{"formula": "hafnium silicon telluride", "case": "Se_Te in a sheet, under +0.5% of biaxial strain in its plane, 1 in 8", "xc": "PBEsol", "cell parameter a [Å]": 3.636, "geometric thickness (center to center of the outermost atoms) [Å]": 6.915, "average distance from the dopant site to its 4 nearest neighbors [Å]": 2.744, "relative change in area per atom [%]": 0.000}